Simulation summary

With r2SCAN, we obtain for the B20-CoSi(001)/O (15.6 nm⁻²)/B20-CoSi(001) structure (bottom-up layer sequence, 0° between close-packed rows) (remark: an idealized interface; a lower structure may exist) an average net charge of the interlayer's oxygen atoms from Bader partitioning of -1.67 e, a shortest O–Si interatomic distance of 1.58 Å and a shortest O–Co interatomic distance of 1.96 Å.
Calculations on the fcc Rh(001) / 3.5 O atoms per nm² / fcc Rh(001) junction (listed from the bottom up, close-packed rows parallel) with r2SCAN (remark: an idealized interface) yield an average net charge of the interlayer's oxygen atoms from Bader partitioning of -0.78 e and a shortest O–Rh interatomic distance of 1.94 Å.